Calculated properties

rev-vdW-DF2//r2SCAN+rVV10 gives the etch step *GaF + HF(g) → *GaF-F + H (on 1 N) (HF splitting its H-F bond; once the site has reacted with 1 HF) on (101̄0) face of GaN with no preadsorbed species (periodic slab with a lateral area of 0.99 nm²) (remark: not checked against measurements; other bonds change too) a reaction energy from separated reactants to product of -2.06 eV. r2SCAN+rVV10 predicts that a C atom (in C11H24N3Zr; bonded to H, 2 C and Zr; one of 5 alike) of reacted ZrCp(NMe2)3 (turned into C11H24N3Zr (with H from the slab, on Ga and O)) on amorphous InGaZnO₄ bearing 6.9 OH groups per square nanometer (at a coverage of 0.86/nm²) (remark: one small patch, and a learned potential made the glass; the surface is metastable, as it has a lower form; other products may be lower) has a carbon–hydrogen bond length of 1.08 Å, a C-C bond length (min) of 1.41 Å, a d_max(C–C) of 1.42 Å, a carbon–zirconium bond length of 2.52 Å and a vertical distance above the highest heavy atom of the adsorbate-free surface of 1.2 Å.